Computed values

TiNbCSi (space group R3m); DFT (PBE); density of states within about 0.2 eV of the Fermi level 0.614 states/eV per atom; mean Fermi velocity 4.071 10⁵ m/s
InBNAs (space group R3m); PBE+D3(BJ); density of states within about 0.2 eV of the Fermi level 0.036 states/eV per atom
Mn6RuPtN2 (space group No. 123), +1.5% (001) biaxial strain; DFT (r2SCAN); density of states within about 0.2 eV of the Fermi level 0.668 states/eV per atom; spin polarisation near the Fermi level 28.97 %; largest spin moment on one atom 3.403 μB
TiOCl, 2D form, ε_biax = -1.2% in plane; DFT (PBEsol); density of states within about 0.2 eV of the Fermi level 0.476 states/eV per atom; energy relative to the unstrained cell 3.433 meV/atom; mean in-plane stress, positive in tension -1.834 N/m
B2 AuZn (space group Pm-3m); DFT (PBE); density of states within about 0.2 eV of the Fermi level 0.239 states/eV per atom; mean Fermi velocity 14.73 10⁵ m/s
MoNbS2Se2 (space group No. 156); DFT (r2SCAN); density of states within about 0.2 eV of the Fermi level 0.452 states/eV per atom
PbGe (space group I-4m2); AM05; density of states within about 0.2 eV of the Fermi level 0.503 states/eV per atom
VO2 (space group Fm-3m), at 6 GPa; DFT (PBEsol); density of states within about 0.2 eV of the Fermi level 0.636 states/eV per atom; mean Fermi velocity 1.510 10⁵ m/s; spin polarisation near the Fermi level 100 %; largest spin moment on one atom 1.084 μB
Sn2S3Te, 2D form, constrained to the W2S3Te lattice; WC (remark: doubtful: the cells may differ in a second way, such as a distortion that only some of them made, so their differences needn't come from the stated change); density of states within about 0.2 eV of the Fermi level 0.368 states/eV per atom
CaCu5-type LaNi5 (space group P6/mmm); WC; density of states within about 0.2 eV of the Fermi level 1.058 states/eV per atom; spin polarisation near the Fermi level -18.20 %; largest spin moment on one atom 0.283 μB
Pb2TiTaO6 (space group P4/mmm); PW91; density of states within about 0.2 eV of the Fermi level 0.311 states/eV per atom; spin polarisation near the Fermi level 14.75 %; largest spin moment on one atom 0.240 μB
CoPtPdAg (space group Pmmm); DFT (PBE); density of states within about 0.2 eV of the Fermi level 1.185 states/eV per atom; mean Fermi velocity 2.805 10⁵ m/s; spin polarisation near the Fermi level -69.57 %; largest spin moment on one atom 2.125 μB
Zr2Ag (space group I4/mmm), at 4.5 GPa; DFT (PBE); density of states within about 0.2 eV of the Fermi level 0.685 states/eV per atom; mean Fermi velocity 4.093 10⁵ m/s
Ga2CO (space group No. 156), under 5 GPa; DFT (PBEsol); density of states within about 0.2 eV of the Fermi level 0.127 states/eV per atom
AgCu2Au (space group P3m1), +2.4% biaxial strain in the (10-10) plane; revPBE; density of states within about 0.2 eV of the Fermi level 0.308 states/eV per atom; mean Fermi velocity 11.04 10⁵ m/s; mean in-plane stress, positive in tension 3.197 GPa
NbZrTaO6 (space group No. 156); DFT (r2SCAN); density of states within about 0.2 eV of the Fermi level 0.799 states/eV per atom
NbReS2Se2 (space group P3m1); r2SCAN+rVV10; density of states within about 0.2 eV of the Fermi level 0.740 states/eV per atom
InPN2 (space group No. 156); DFT (PBE); density of states within about 0.2 eV of the Fermi level 0.231 states/eV per atom; mean Fermi velocity 4.894 10⁵ m/s
Ge2Ti2Te5 (space group No. 164); DFT (LDA); density of states within about 0.2 eV of the Fermi level 0.738 states/eV per atom
HgLu2O4 (space group No. 139); revPBE+D3(BJ); density of states within about 0.2 eV of the Fermi level 0.077 states/eV per atom
GeSi3C3Sn (space group No. 160); rev-vdW-DF2; density of states within about 0.2 eV of the Fermi level 0.240 states/eV per atom
β′-AgZn; DFT (r2SCAN); density of states within about 0.2 eV of the Fermi level 0.235 states/eV per atom; mean Fermi velocity 15.23 10⁵ m/s
WMoReS6, 2D form, -1.2% in-plane uniaxial strain perpendicular to the shortest lattice vector; DFT (PBEsol); density of states within about 0.2 eV of the Fermi level 0.602 states/eV per atom; energy relative to the unstrained cell 1.418 meV/atom; uniaxial stress, positive in tension -1.077 N/m
Fe2CoPt3Ni2 (space group No. 25), +1% (001) biaxial strain; DFT (PBEsol) (remark: doubtful); density of states within about 0.2 eV of the Fermi level 0.780 states/eV per atom; spin polarisation near the Fermi level -52.57 %; energy relative to the unstrained cell 2.693 meV/atom
SnSi4C2Ge3 (space group No. 8), +1% [001] uniaxial strain; MS2; density of states within about 0.2 eV of the Fermi level 0.035 states/eV per atom
LiMgGa2Ge2 (space group No. 156), shear strain of +6.75% between the [0001] and [1-100] directions; DFT (r2SCAN); density of states within about 0.2 eV of the Fermi level 0.270 states/eV per atom
ZrWSiN (space group No. 160), under 20 GPa; revPBE; density of states within about 0.2 eV of the Fermi level 0.554 states/eV per atom; mean Fermi velocity 3.994 10⁵ m/s
1T-CrSe2; DFT (LDA); density of states within about 0.2 eV of the Fermi level 0.618 states/eV per atom; mean Fermi velocity 3.399 10⁵ m/s; spin polarisation near the Fermi level 74.93 %; largest spin moment on one atom 2.276 μB
AuBe (space group R-3m); DFT (PBE); density of states within about 0.2 eV of the Fermi level 0.304 states/eV per atom; energy relative to the P213 structure 262.8 meV/atom
L12 PdNi3 (space group Pm-3m); WC; density of states within about 0.2 eV of the Fermi level 1.618 states/eV per atom; mean Fermi velocity 2.628 10⁵ m/s; spin polarisation near the Fermi level -76.65 %; largest spin moment on one atom 0.748 μB
Cd3Al (space group No. 187); DFT (PBE) (remark: doubtful); density of states within about 0.2 eV of the Fermi level 0.346 states/eV per atom; mean Fermi velocity 8.995 10⁵ m/s
TiNbSi4 (space group No. 38), -3% (001) biaxial strain; DFT (PBE); density of states within about 0.2 eV of the Fermi level 0.460 states/eV per atom; energy relative to the unstrained cell 31.21 meV/atom; mean in-plane stress, positive in tension -11.61 GPa